Simulation summary

Q: What does MACE-MPA-0 (machine-learned potential) give for tetragonal Cu$_{2}$Mg$_{2}$Sr (I4/mmm)?
A: The wavenumber of the lowest-lying optical phonon at the Brillouin zone centre (negative if imaginary) is 98.82 1/cm.

Task: estimate the HSE06 result for tetragonal Zn$_{4}$CsP$_{2}$As (P4/mmm) (on the lattice of CsCd4P2As).
Answer: calculated band gap 0.00 eV

Q: What does r2SCAN0 give for rhombohedral SnTlBr$_{3}$ (R$\bar{3}$) (on the lattice of TlSnCl3)?
A: The calculated band gap is 3.95 eV.

Q: What does DSH give for monoclinic GaIn$_{3}$P$_{3}$As (Cm) (+2.4% biaxial strain in the (001) plane)?
A: The calculated minimum direct energy gap is 0.924 eV.

Task: estimate the rev-vdW-DF2 result for orthorhombic LuLa$_{3}$Se$_{4}$F$_{4}$ (Imm2) (remark: doubtful: it includes the strain energy of another functional's geometry).
Answer: ΔE$_{mix}$ vs. Cmcm LuSeF and Cmcm LaSeF 25.72 meV/atom

Q: What does HISS give for Pb4Cd2Se5S (C2/m) (remark: doubtful: it includes the strain energy of another functional's geometry)?
A: The ΔE$_{mix}$ vs. Immm Pb$_{2}$CdS$_{3}$ and Immm Pb$_{2}$CdSe$_{3}$ is 1.137 meV/atom.

Q: What does AM05 give for orthorhombic HZnOF (Pnma)?
A: The E$_{f}$ is -1.67 eV per atom.

Q: What does PBEsol give for orthorhombic CuMo$_{2}$Nb (Ama2) (remark: doubtful)?
A: The intrinsic resistivity at 300 K is 131.6 μΩ-cm.

Q: What does r2SCAN give for tetragonal Al$_{2}$TeSe$_{4}$ (I4/m) (-3% uniaxial strain along [110], other dimensions held)?
A: The wavenumber of the lowest-lying optical phonon at the Brillouin zone centre (negative if imaginary) is 92.02 1/cm, the ⟨ε$_{∞}$⟩ is 7.868 and the long-wavelength refractive index n$_{∞}$ averaged over polarisation directions is 2.805.

Task: estimate the LDA result for trigonal Pt$_{3}$HfS$_{8}$ (P$\bar{3}$m1) (on the lattice of TiPt3S8).
Answer: calculated band gap 0.24 eV

Task: estimate the PET-OMAD-S (machine-learned potential) result for tetragonal MoTi$_{2}$Si (P4$_{2}$/mmc).
Answer: elastic constant C$_{44}$ 70.58 GPa, Hill-averaged Poisson ratio 0.283, longitudinal sound velocity v$_{l}$ (polycrystalline) 6.636 km/s, transverse sound velocity v$_{t}$ of the polycrystalline aggregate 3.649 km/s and θ$_{D}$ from the mean sound velocity 495.9 K

Task: estimate the HSE06 result for monoclinic CrVTa$_{10}$ (C2/m).
Answer: electronic DOS in a window of about ±0.4 eV centered on the Fermi energy 0.946 states/eV per atom

Task: estimate the MS0 result for monoclinic AuV$_{2}$ (C2/m).
Answer: average volume per atom 14.4 Å^3/atom

Q: What does PBEsol give for tetragonal ZnHfZr (I4mm) (on the lattice of ZrTiZn)?
A: The calculated band gap is 0.00 eV.

Q: What does HSE06 give for tetragonal Pt$_{2}$PdFe (P4/mmm) (+1.5% uniaxial strain along [110], other dimensions held)?
A: The wavenumber of the lowest-lying optical phonon at the Brillouin zone centre (negative if imaginary) is 109.8 1/cm.

Task: estimate the LDA result for tetragonal ScCsO$_{2}$ (P4/nmm).
Answer: E$_{f}$ -3.01 eV per atom

Task: estimate the LDA result for cubic InAl$_{3}$As$_{4}$ (P$\bar{4}$3m) (at 1.5 GPa).
Answer: average volume per atom 23.0 Å^3/atom

Task: estimate the HSE06 result for tetragonal AlRh (P4/mmm) (on the lattice of AgAl).
Answer: electronic DOS in a window of about ±0.2 eV centered on the Fermi energy 0.348 states/eV per atom and Fermi-surface average of v$_{F}$ 9.125 10⁵ m/s

Task: estimate the N12 result for SiN2 (Pa-3) (+1% uniaxial strain along [111]).
Answer: E(ε) − E(0) 1.812 meV/atom and stress along the uniaxial loading direction (positive for tension) 8.639 GPa

Q: What does WC give for orthorhombic NbW$_{3}$ (Cmcm)?
A: The electronic DOS in a window of about ±0.2 eV centered on the Fermi energy is 0.361 states/eV per atom.

Q: What does MACE-MPA-0 (machine-learned potential) give for orthorhombic ZnCuRhMg (Pmmm) (remark: without LO-TO splitting)?
A: The highest phonon wavenumber at q = 0 (without LO–TO splitting) is 290 1/cm.

Q: What does PET-OMat-S (machine-learned potential) give for Mg2GeSiN4 (I-4)?
A: The E$_{f}$ is -0.90 eV per atom.

Task: estimate the PBEsol result for cubic InTi$_{3}$B (Pm$\bar{3}$m).
Answer: average volume per atom 15.7 Å^3/atom

Task: estimate the WC result for cubic Pd$_{3}$V (Pm$\bar{3}$m) (+1.6% biaxial strain in the (111) plane) (remark: not the ground state).
Answer: calculated band gap 0.00 eV